Computed values

compound & space group & system & theory & remark & migration barrier (along [001]) [eV] & solution energy at the highest saddle (against bulk Mo) [eV] & migration barrier as a true interstitial, never resting on a host atom's site [eV] \\
\hline
Ti$_5$Si$_3$ (pentatitanium trisilicide) & P6$_3$/mcm & Mo hopping between interstitial positions & optB86b-vdW on r2SCAN geometries & not checked against measurements; a lower, disordered structure isn't counted; a lower path may be missing & 0.52 & 2.96 & 0.36 \\